First-principles data

When a Ga atom (bonded to 5 O at 1.87 to 2.15 Å) in amorphous InGaZnO_x (In/Ga/Zn molar ratio 3/2/1) (pristine structure from quench run 6) is calculated with DFT (r2SCAN) (remark: such values missed their lab check; a learned potential made the glass), the gallium-71 quadrupolar coupling C_Q is -11.9 MHz and the quadrupolar asymmetry parameter η_Q is 0.44. We ran ωB97M-V/SMD//B3LYP-D4 on Ge–N bond cleavage in GeF₃-NHGe(OH)₃ (a cluster model of an oxidized germanium nitride surface) by HF in aqueous solution (1 M etchant, 3 more waters treated explicitly, associative channel) (remark: this method missed its lab check) and found that its gas-phase electronic contribution to ΔG‡ at 25 °C is 5.8 kJ/mol, its implicit-solvent correction to the activation free energy at 25 °C is 59.5 kJ/mol, its ΔZPVE term in ΔG‡ (25 °C) is -7.8 kJ/mol, its thermal enthalpy contribution to ΔG‡ at 25 °C is -0.6 kJ/mol and its −TΔS contribution to ΔG‡ at 25 °C is 0.0 kJ/mol. We ran r2SCAN-D4/SMD//B3LYP-D4 with no outer waters on the aqueous conversion of [WO3(C3H4O3)]²⁻ (distorted trigonal bipyramidal, singlet, ligand bound by 1 alcohol O and 1 carboxyl O) to [WO2(C3H4O3)(OH)2]²⁻ (octahedral, singlet, ligand bound by 1 alcohol O and 1 carboxyl O) (balanced by liquid water; ligand, in any protonation state: L-lactate) (remark: not checked against measurements) and found that its change in standard Gibbs free energy at 25 °C is 13.0 kJ/mol. We ran r2SCAN+rVV10 on rescaled r2SCAN geometries on Cl at an interstitial site in cubic platinum dialuminide in Fm3̄m, no. 225 (energetically preferred kick-out site, Cl on the Pt site with the Pt atom pushed off-lattice, Cl coordinated by 8 Al, HCl as Cl source, H₂ as by-product) (remark: not checked against measurements; the lowest interstitial has a host atom off its site, which may take a high barrier to reach; in the undisturbed crystal it would dissolve less, bind to vacancies much more strongly and perhaps move faster) and found that its energy of solution ΔE_sol (ZPE not included) is 1.20 eV and its dissolution energy with r2SCAN zero-point correction is 1.18 eV. When the complex formed by Ti at the Hf position and an O vacancy in o-hafnia in Pca2₁, no. 29 (defect charge +1, S = 1/2, O position (4 × Hf, d_avg = 2.18 Å), ~C1 point symmetry) is calculated with DD-PBE0 on HSE06 geometries (remark: the electron may be partly the host's own), the total hafnium spin population is 0.04 electrons, the total oxygen spin population is 0.11 electrons and the total titanium spin population is 0.86 electrons. We ran r2SCAN molecular dynamics on the recoil ejection of Ir from the surface of bare Ir(111) (kick 25° from the outward normal at a random open azimuth to the Ir atom, which has 9 Ir-Ir bonds to the surface and is outermost, 0.76 nm² cell at 0 K, one trajectory after a recoil of 12.25 eV) and found that its force pulling the Ir atom back toward the surface at 18.33 fs is 2.11 eV/Å, its force pulling the Ir atom back toward the surface at 34.98 fs is 1.84 eV/Å, its force pulling the Ir atom back toward the surface at 52.63 fs is 2.69 eV/Å, its force pulling the Ir atom back toward the surface at 71.57 fs is 3.43 eV/Å, its force pulling the Ir atom back toward the surface at 95.93 fs is 3.25 eV/Å and its force pulling the Ir atom back toward the surface at 123.13 fs is 2.78 eV/Å. When an As dangling bond backed by two Ga and one As, near the Al₂O₃/As-terminated GaAs(001) interface (1.2 Å into the GaAs from interface 1, the upper As-terminated (001) face of GaAs against Al2O3, total charge 0, reaction: As• + HF → As-F + H) is calculated with r2SCAN+rVV10 (remark: one path at one site in one model; the released atom ends up bonded, not free; an end point may not be fully relaxed; more than one step, with one saddle converged; not checked against measurements), the reverse barrier is 0.95 eV. When the reaction Mo(PhEt)2* → Mo(cyclo[C(CHCH3)CHCHCHCHCH])(PhEt)* + H* on Mo(321) precovered with 0.6 PhEt per nm² (1.67 nm² cell, PhEt: ethylbenzene) is calculated with harmonic transition-state theory on rev-vdW-DF2 (remark: this method missed its lab check on clean surfaces' barriers; an adsorbate's ring lies on the surface, and has nearly left its metal; may be too fast, as any rise to the separated fragments isn't counted), the log₁₀ of the forward rate constant k_f (s⁻¹) at 200 °C is 8.0, the log₁₀ of the forward rate constant k_f (s⁻¹) at 300 °C is 8.8 and the log₁₀ of the forward rate constant k_f (s⁻¹) at 400 °C is 9.3. We ran r2SCAN+rVV10 on the reaction Mg(C5H5)2(g) + H* → MgC5H5* + C5H6(g) (exchange with a surface group; the molecule's C atom bonds to the surface group's H atom, and the rest of the molecule stays on the surface) at a surface N adatom on H-covered AlN(0001) surface with (2×2) periodicity and N adatoms (1.00 nm² simulation cell) (remark: not checked against measurements; a higher saddle may lie on the way; the saddle covers only a later part of the step; the saddle covers only part of the step) and found that its E_a,rev (from adsorbed products) is 0.57 eV. We ran r2SCAN+rVV10 on the band of the torsion of CH3 bonded to three Ru (one mode per cell) at the reacting site after the step OMe* → O* + CH3* (earlier: OMe is adsorbed alone) on bare Ru(0001) surface (slab model with a cell area of 1.0 nm²) (remark: such values missed their lab check in r2SCAN+rVV10; the product may have lower forms) and found that its harm. freq. is 484 cm^-1 and its harmonic frequency with H replaced by D is 343 cm^-1. We ran DFT (r2SCAN) on substitutional Mo on Ru sites at the RuAl(110)/TaN(0001) interface (WC-type TaN, Ta-terminated) (solute coverage 1 atom per 1.51 nm², 6:10 coincidence cell, 24.7° rotation, TaN strained 1.6% and -0.5%) (remark: not checked against measurements; an idealized interface, with no sites tried inside the TaN) and found that its E_seg at the most stable segregation site, relative to a substitutional site in bulk RuAl (negative if bound) is -0.05 eV. When an N atom (bonded to 1 N at 1.40 Å and 4 Ti at 1.99 to 2.15 Å; 2.4 Å from the defect's centre; 0.4 Å into the electrode from the electrode's outer plane) at interstitial F (2.3 Å into the electrode from the electrode's outer plane) in a stack of monoclinic HfO2(010) between TiN(001) electrodes is calculated with PBEsol ΔSCF on r2SCAN geometries (remark: atoms' shifts narrowly missed their lab check; one small model of the interface; the stack has a lower, rebuilt form; includes a wider rearrangement of the stack; atoms move off their sites), the N 1s BE (vs. E_F, calibrated to one measured line) is 398.29 eV, the N 1s core-level shift relative to the mean binding energy inside the defect-free electrode is 1.03 eV, the N 1s initial-state shift with respect to the average binding energy in the electrode interior of the defect-free stack is 0.71 eV and the N 1s final-state shift vs. the mean peak position in the electrode interior in the absence of the defect is 0.32 eV.